Crystal  Symmetry  System  Method  Remark  d(W–Al) for the 4th–6th nearest Al atoms [Å]  Bond-stretching force constant k between W and its 4th through 6th closest Al atoms [eV/Å²]
wurtzite aluminum nitride  P6₃mc, hexagonal  interstitial tungsten (Wᵢ), charge state q = 0  HSE  from a small supercell, whose images affect the defect strongly  2.42  8.9